Simulation summary

Q: What does PET-MAD-S 1.6+D3(BJ) (machine-learned potential) give for Ba2Ag2AsSb (P-6m2)?
A: The volume is 29.1 Å³ per atom.

Task: estimate the HSE result for L21 TbPd2Sn.
Answer: magnetic moment 1.53 μB per atom

Task: estimate the PET-OMat-S+D3(BJ) (machine-learned potential) result for the (100) surface of InGa5N6 (C2) (4.9 Å film).
Answer: surface energy 2.04 J/m²

Q: What does SevenNet-0 (machine-learned potential) give for Co6ZnCd2Si3 (Cmmm)?
A: The formation energy is -0.26 eV per atom.

Q: What does HSE give for a neutral P vacancy in LaMnNP (P4/nmm) (32-atom cell)?
A: The density of states within about 0.4 eV of the Fermi level is 0.176 states/eV per atom, the spin polarisation near the Fermi level is 3.47 %, the net spin moment of the cell is 17.79 μB and the largest spin moment on one atom is 2.810 μB.

Q: What does evGW@r2SCAN give for Mg2CuAlSe4 (I-42m)?
A: The calculated widest gap near the Fermi level is 2.708 eV and the calculated gap between filled and empty levels is 2.708 eV.

Q: What does GAM give for a neutral Sn interstitial in ScSnO2 (R-3m) (28-atom cell)?
A: The density of states within about 0.4 eV of the Fermi level is 0.128 states/eV per atom.

Q: What does GGA-PBEsol give for Ni10Sn3 (P63/m)?
A: The density of states within about 0.4 eV of the Fermi level is 1.178 states/eV per atom.